Calculated properties

compound  space group  case  theory  remark  result
ZnSnSbBi  -  (11-20) film, about 9 Å thick (on the ordered crystal's own axes), with As for the outermost Bi  PBEsol  -  electron affinity (EA) 4.46 eV
Ge$_{5}$Si$_{2}$C  Pm, #6  Al$_{Ge}$ (site 4 of 5), x_Al = 2.5%  GFN1-xTB (tight binding)  -  density of electronic states g(E) within roughly 0.4 eV on either side of the Fermi level 0.297 states/eV per atom
CdHg$_{3}$S$_{2}$Te$_{2}$  R3m, #160  -  MACE-MPA-0+D3(BJ) (machine-learned potential)  -  lowest ω$_{opt}$(Γ) (< 0 if imaginary) 16.12 cm⁻¹
delafossite ScAgO$_{2}$  -  (11$\bar{2}$0) slab, d$_{slab}$ = 8.0 Å  r2SCAN  -  theoretical smallest valence-to-conduction band gap at the same k-point 2.688 eV
Sr$_{4}$Pd$_{6}$Cu$_{2}$SnSb$_{7}$  Cm, #8  intermediate defect pair  r2SCAN  -  minimum distance between the two tin atoms 4.710 Å
Pd2Au2Cu  C2/m  -  BEEF-vdW  doubtful: it includes the strain energy of another functional's geometry  formation energy per atom -0.08 eV per atom
Ba$_{5}$Co$_{5}$O$_{14}$  P$\bar{3}$m1, #164  S$_{O}$ (site 1 of 3), substituted fraction x = 1/14  WC  -  M$_{tot}$ per cell 11 Bohr magnetons; largest local magnetic moment (spin contribution) 2.657 Bohr magnetons
CoNi2Ga6  P-3m1  (10-10) surface, 3.5 Å film  r2SCAN  -  ⟨d$_{NN}$⟩ 2.338 Å; height difference between the highest and lowest nuclei in the film 2.283 Å; min. internuclear distance 2.298 Å
Mg$_{2}$GeSe$_{4}$  I$\bar{4}$2m, #121  -  r2SCAN  -  m$_{e}$* 0.74 m₀
TiW  Pmmn, #59  V$_{W}^{0}$ (next to 4 Ti and 4 W), titanium-rich, 32 atoms/cell  PET-OMat-S (machine-learned potential)  -  formation energy E$_{f}$ 2.16 eV
cubic BaSnO$_{3}$  Pm$\bar{3}$m, #221  Cu$_{Sn}$, substituted fraction x = 1/7  PET-OMat-S (machine-learned potential)  -  ΔE$_{sub}$ 5.51 eV
Mg4Ag3  R-3  neutral Mg-on-Ag antisite, 28-atom cell, Ag-rich  PBEsol  -  formation energy E$_{f}$ 0.95 eV
Mg$_{3}$Sc$_{2}$Ru  P4/mmm, #123  -  SOGGA  -  density of electronic states g(E) within roughly 0.4 eV on either side of the Fermi level 0.464 states/eV per atom
PtGaGe  F$\bar{4}$3m, #216  (110) slab, d$_{slab}$ = 6.3 Å  r2SCAN+SOC  doubtful  density of electronic states g(E) within roughly 0.2 eV on either side of the Fermi level 0.367 states/eV per atom
ZrGeSSe$_{3}$  Cmc2$_{1}$, #36  Ta$_{Zr}$, substituted fraction x = 1/6  LDA  doubtful: it includes the strain energy of another functional's geometry  ΔE$_{sub}$ 2.41 eV
ScTeS  Cmcm, #63  -  HSE06  -  density of electronic states g(E) within roughly 0.4 eV on either side of the Fermi level 0.196 states/eV per atom
K$_{3}$NbO$_{2}$S$_{2}$  Fmm2, #42  (110) slab, d$_{slab}$ = 6.9 Å  PBEsol  -  ionization potential (IP) 5.25 eV
Sc$_{6}$SiSe$_{3}$S$_{2}$  C2/m, #12  (010) slab, d$_{slab}$ = 16.8 Å  r2SCAN  -  density of electronic states g(E) within roughly 0.2 eV on either side of the Fermi level 0.520 states/eV per atom
GaAlAsSb  R3m  (11-20) surface, 10.4 Å film  PBEsol  -  electron affinity (EA) 4.35 eV
Fe$_{2}$CoGe  F$\bar{4}$3m, #216  Pd$_{Co}$, substituted fraction x = 1/8  LDA  -  density of electronic states g(E) within roughly 0.4 eV on either side of the Fermi level 0.785 states/eV per atom; spin polarization near E$_{F}$ -22.05 %; M$_{tot}$ per cell 39.08 Bohr magnetons; largest local magnetic moment (spin contribution) 2.501 Bohr magnetons
MoAl  P4/nmm, #129  (100) slab, d$_{slab}$ = 6.4 Å  r2SCAN  -  ⟨d$_{NN}$⟩ 2.559 Å; height difference between the highest and lowest nuclei in the film 4.883 Å; min. internuclear distance 2.469 Å
Sc$_{2}$Se$_{2}$Te  Immm, #71  (100) slab, d$_{slab}$ = 5.9 Å  r2SCAN  -  theoretical smallest valence-to-conduction band gap at the same k-point 0.408 eV
CuAu-type NbIr  -  -  BEEF-vdW  -  density of electronic states g(E) within roughly 0.4 eV on either side of the Fermi level 0.847 states/eV per atom
Fe$_{6}$SiGe$_{2}$  P$\bar{6}$2m, #189  (10$\bar{1}$0) slab, d$_{slab}$ = 16.7 Å  r2SCAN  -  total magnetic moment per atom 1.54 μB per atom
TaPd$_{2}$  I4/mmm, #139  -  r2SCAN  -  lattice constant a 3.355 Å; c 8.413 Å; D$_{calc}$ 13.81 g/cm^3; ⟨d$_{NN}$⟩ 2.738 Å; min. internuclear distance 2.737 Å
Ti$_{2}$CO  -  (110)-cut slab, approximately 8 Å thick, with Ni on the outermost Ti sites  HISS  doubtful: this k-mesh is coarse for a metal  vacuum work function 5.52 eV
Ba$_{2}$MgZn$_{3}$Ga$_{4}$  P$\bar{4}$m2, #115  -  r2SCAN+SOC  -  density of electronic states g(E) within roughly 0.4 eV on either side of the Fermi level 0.486 states/eV per atom
CuCd$_{2}$GaS$_{4}$  Cm, #8  (010) slab, d$_{slab}$ = 7.8 Å  HSE03  -  theoretical VBM–CBM gap 1.97 eV
Y$_{4}$RuPt$_{3}$  P4/mmm, #123  -  PET-OMat-S (machine-learned potential)  -  Hill shear modulus 41.49 GPa; Hill-averaged Young's modulus 110.4 GPa; C11 177.9 GPa; C12 70.89 GPa; C13 78.76 GPa; C33 166.2 GPa
KNaTeBr6  P312  neutral Li interstitial, 27-atom cell  PBEsol  -  M$_{tot}$ per cell 1 Bohr magnetons; largest local magnetic moment (spin contribution) 0.130 Bohr magnetons
Hf$_{2}$PtSe$_{3}$Te$_{3}$  Cm, #8  free-standing 2D crystal, 2 ML  HSE06+D3  -  cleavage energy 0.28 J/m^2
Ra$_{2}$TeF$_{2}$  I4/mmm, #139  (100) slab, d$_{slab}$ = 8.9 Å  HSE06  -  theoretical smallest valence-to-conduction band gap at the same k-point 1.131 eV